CdI2-type SnSe$_2$
functional: r2SCAN+rVV10
E$_{form}$: -0.4 eV atom⁻¹
experiment: formation enthalpy -121.34 kJ/mol, or -0.41919 eV/atom

potassium gold oxide (KAuO$_2$) (space group Pmmm)
functional: PBE
E$_{form}$: -0.8 eV atom⁻¹

CeRb$_2$Br$_4$F$_2$ (space group C2/m)
functional: r2SCAN
E$_{form}$: -2.5 eV atom⁻¹

cesium aluminum telluride (CsAlTe$_2$) (space group I4/mcm)
functional: r2SCAN
E$_{form}$: -1.0 eV atom⁻¹